{"formula": "transition state of the gas-phase protolysis TiCpCl3 + HCl → TiCl4 + CpH", "case": "singlet pathway", "xc": "ωB97X-D3(BJ)", "breaking titanium–carbon bond distance [angstrom]": 2.42, "order of the breaking titanium-carbon bond from Mayer analysis": 0.99, "breaking hydrogen–chlorine bond distance [angstrom]": 1.50, "order of the breaking hydrogen-chlorine bond from Mayer analysis": 0.53, "Ti-Cl distance (forming bond) [angstrom]": 2.49, "MBO(Ti···Cl) for the bond being formed": 0.62}
{"formula": "transition state of the gas-phase ligand exchange Ru(C2H5)Cp(CO)2 + TiCl4 → RuCpCl(CO)2 + Ti(C2H5)Cl3", "case": "singlet pathway", "xc": "ωB97X-D3(BJ)", "Ti-C distance (forming bond) [angstrom]": 2.11, "MBO(Ti···C) for the bond being formed": 0.98}
{"formula": "transition state for the gas-phase protolysis reaction Ti(CH3)Cl3 + CH3OH → Ti(CH3O)Cl3 + CH4", "case": "singlet pathway", "xc": "ωB97X-D3(BJ)", "breaking titanium–carbon bond distance [angstrom]": 2.28, "order of the breaking titanium-carbon bond from Mayer analysis": 0.75, "breaking hydrogen–oxygen bond distance [angstrom]": 1.20, "order of the breaking hydrogen-oxygen bond from Mayer analysis": 0.42, "Ti-O distance (forming bond) [angstrom]": 1.97, "MBO(Ti···O) for the bond being formed": 0.61}
{"formula": "gas-phase silylation Ti(CH3)2Cp2 + SiH4 → Ti(SiH3)(CH3)Cp2 + CH4", "xc": "ωB97X-D3(BJ)", "reacting Ti-C bond length in reactant 1 [angstrom]": 2.14, "BO_Mayer(Ti–C) of the reacting bond in reactant 1": 1.11, "net charge on the Ti atom in reactant 1 by Hirshfeld partitioning [e]": 0.34, "H–Si interatomic distance for the bond undergoing reaction in the second reactant [angstrom]": 1.48, "H–Si Mayer bond order in the second reactant (reacting bond)": 0.96}
{"formula": "transition state for gas-phase ligand exchange between Ti(CH3)Cl3 and BCl3 to give TiCl4 and BCl2CH3", "case": "singlet pathway", "xc": "ωB97X-D3(BJ)", "breaking titanium–carbon bond distance [angstrom]": 2.14, "order of the breaking titanium-carbon bond from Mayer analysis": 0.98, "breaking boron–chlorine bond distance [angstrom]": 1.77, "order of the breaking boron-chlorine bond from Mayer analysis": 1.20, "Ti-Cl distance (forming bond) [angstrom]": 2.80, "MBO(Ti···Cl) for the bond being formed": 0.25}
{"formula": "gas-phase protolysis Ti(CH3)2Cp2 + HI → Ti(CH3)Cp2I + CH4", "xc": "ωB97X-D3(BJ)", "reacting Ti-C bond length in reactant 1 [angstrom]": 2.14, "BO_Mayer(Ti–C) of the reacting bond in reactant 1": 1.11, "net charge on the Ti atom in reactant 1 by Hirshfeld partitioning [e]": 0.34, "H–I interatomic distance for the bond undergoing reaction in the second reactant [angstrom]": 1.61, "H–I Mayer bond order in the second reactant (reacting bond)": 0.99}